Computed values

A (1 0 0) slab of PdPt3Ga2Al2 in P21, monoclinic was studied in RPBE, where its E_ads(H) from RPBE equals 0.32 eV, its CO adsorption energy (RPBE) equals -0.66 eV and its E_ads(H) − E_ads(CO) (RPBE) equals 0.98 eV.
A (1 2 1) slab of Tm3Cu4Ge4 in Immm, orthorhombic was studied in RPBE, where its E_ads(H) from RPBE equals -0.30 eV, its E_ads(N) from RPBE equals -0.24 eV and its ΔE_H* − ΔE_N* (RPBE) equals -0.06 eV.
Within RPBE, a (0 0 1) slab of Pt5SnP in P4/mmm, tetragonal is found to have an E_ads(H) from RPBE of -0.31 eV.
Within RPBE, a (1 1 2) slab of U2Sn5Bi in Pmmm, orthorhombic is found to have an E_ads(H) from RPBE of 0.40 eV, a CO adsorption energy (RPBE) of -0.81 eV and an E_ads(H) − E_ads(CO) (RPBE) of 1.21 eV.
A (1 2 1) slab of La3Cu4Ge4 in Immm, orthorhombic was studied in RPBE (remark: relaxed again to a volume 8% larger than its try's), where its E_ads(H) from RPBE equals -0.39 eV.
Within RPBE, a (10-11) slab of Pt2Bi3Sb in R-3, rhombohedral is found to have an E_ads(H) from RPBE of 0.06 eV, a CO adsorption energy (RPBE) of -0.60 eV and an E_ads(H) − E_ads(CO) (RPBE) of 0.66 eV.
A (0 0 1) slab of NiCuZn in P2/m, monoclinic was studied in RPBE, where its E_ads(H) from RPBE equals -0.42 eV.
Within RPBE, the (001) surface of ThCr2Si2-type LaCo2Si2 in I4/mmm is found to have an E_ads(H) from RPBE of -0.29 eV, an E_ads(N) from RPBE of -1.29 eV and a ΔE_H* − ΔE_N* (RPBE) of 1.00 eV.